Simulation summary

Calculations on CaZn2In [Fm-3m] with r2SCAN meta-GGA yield a states at the Fermi level per eV per atom of its element (Ca 3d) of 0.28, a states at the Fermi level per eV per atom of its element (Zn 3d) of 0.004, a states at the Fermi level per eV per atom of its element (In 5s) of 0.065 and a states at the Fermi level per eV per atom of its element (In 5p) of 0.26. Calculations on CaIrIn2 [Cmcm] with r2SCAN meta-GGA yield an elastic constant (C11) of 102 GPa, an elastic constant (C12) of 55.8 GPa, an elastic constant (C13) of 88.0 GPa, an elastic constant (C22) of 99.6 GPa, an elastic constant (C23) of 50.6 GPa and an elastic constant (C33) of 108 GPa. With r2SCAN meta-GGA, we obtain for Er2Rh3Ge [R-3m] a shear modulus of 58.7 GPa, a Young's modulus of 156 GPa, a Poisson ratio of 0.33, a density of 11.5 g/cm³, a hydrostatic bulk modulus of 154 GPa and a universal anisotropy index of 1.1. With r2SCAN+rVV10, we obtain for C3H7ClFN [P21/c] a gap slope with pressure of 96.6 meV/GPa, a calculated gap slope with log volume of -1.48 eV, a calculated least direct gap slope with log volume of -2.48 eV and a hydrostatic bulk modulus of 15.3 GPa. Calculations on Tl3Sc2USe6 [C2/m] with HSE06 hybrid DFT yield a calculated band gap of 1.25 eV. Calculations on ScRhGaAl4 [P4/mmm] with r2SCAN meta-GGA yield an interband ε2 (0.5 eV) of 25, an interband ε2 (0.75 eV) of 20, an interband ε2 (1 eV) of 17, an interband ε2 (1.25 eV) of 17, an interband ε2 (1.5 eV) of 19 and an interband ε2 (2 eV) of 21. With r2SCAN+rVV10, we obtain for Cs3BiO3 [P213] a quadrupole coupling size (O) of 5.46 MHz and a highest NQR line (O) of 1.63 MHz. Calculations on C3H6AuIN2S [P21/c] with r2SCAN+rVV10 yield an electron mass (at 19° from [101]) of 2.0 m_e, an electron mass (along b) of 2.5 m_e and an electron mass (at 4° from [10−1]) of 6.7 m_e. Calculations on RbCaBrCl2 [P4/mmm] with HSE06 hybrid DFT yield a calculated band gap of 5.94 eV. With r2SCAN meta-GGA, we obtain for Ca2MnPt4Ge3 [P-4m2] a plasma frequency of 3.26 eV, a rms Fermi velocity of 3.78 ×10⁵ m/s, a resistivity times mean free path of 18.6 ×10⁻¹⁶ Ω m², a lowest plasma frequency of 2.13 eV, a highest plasma frequency of 3.70 eV and a resistivity times mean free path along best axis of 14.6 ×10⁻¹⁶ Ω m². Calculations on Hf8Bi [I4/mmm] with r2SCAN meta-GGA yield a unscreened plasma energy of free electrons of 2.86 eV, a least unscreened plasma energy over polarisations of 2.77 eV, a lowest plasmon of 16.84 eV, a sunlight absorbed by an opaque piece of 43 %, a daylight through a 10 nm film of 23 % and a width of hyperbolic range of 0.00 eV. With r2SCAN meta-GGA, we obtain for Sc6Fe [Pnma] a nearest neighbours (Sc–Fe) of 2.46 Å. With r2SCAN+rVV10, we obtain for SrRhBi3 [Pmn21] an electrons per atom (filled shells, Rh 4d) of 8.5, a band centre from the Fermi level (filled shells, Rh 4d) of -2.55 eV, an electrons per atom (filled shells, Bi 6s) of 1.8, a band centre from the Fermi level (filled shells, Bi 6s) of -11.19 eV, an electrons per atom (filled shells, Bi 6p) of 3.4 and a band centre from the Fermi level (filled shells, Bi 6p) of -2.97 eV. With r2SCAN meta-GGA, we obtain for YbIrSn [P-62m] an electrons per atom (filled shells, Sn 5s) of 1.2, a band centre from the Fermi level (filled shells, Sn 5s) of -7.93 eV, an electrons per atom (filled shells, Sn 5p) of 2.5 and a band centre from the Fermi level (filled shells, Sn 5p) of -3.32 eV. With r2SCAN meta-GGA, we obtain for Ba3Ag3In [Cmcm] a reflectance (450 nm) of 52 %, a reflectance (550 nm) of 64 %, a reflectance (633 nm) of 65 % and a reflectance (650 nm) of 65 %. Calculations on CsKFe2Cl8 [C2/m] with r2SCAN+U+rVV10 yield a net magnetic moment of 0.00 μB per atom.